Simulation summary

When Si on Al's site in a stack of amorphous Al2O3 between W(110) electrodes with 6.2 more O per nm² (3.1 Å from the electrode's outer plane at interface 1, in the amorphous Al2O3, at a site bonded to 4 O, 8.8×10¹³ per cm²) is calculated with LAK (remark: one site in one model; not checked against measurements), the formation energy at the electrode's Fermi level (against Si and fcc Al) is 1.42 eV.

When the dissociation of adsorbed COH into adsorbed CO and H on Ru(0001) is calculated with harmonic transition-state theory on optB88-vdW//rev-vdW-DF2 (remark: the same calculation in rev-vdW-DF2 missed its lab check on barriers), the log10(k_f/s⁻¹) at 200 °C is 3.3, the log10(k_f/s⁻¹) at 300 °C is 4.9, the log10(k_f/s⁻¹) at 400 °C is 6.1 and the base-10 logarithm of the per-site reverse rate constant in s⁻¹ at 300 °C and unit coverages is -3.1.

We ran DFT (PBEsol) on V on Cu's site at the 1/2⟨110⟩ 60° dislocation in Cu [Fm-3m] (slip vector 1/2⟨110⟩ on (111), line sense along ⟨110⟩, one defect per 7.6 Å of dislocation length) (remark: the same calculation in r2SCAN missed its lab check) and found that its binding energy to the dislocation (positive = attractive) is 0.12 eV.

When C2H5* dissociation into CH3* and CH2* on Mo(110) is calculated with rev-vdW-DF2 (remark: not checked against measurements), the reaction energy with each species adsorbed separately is -0.38 eV.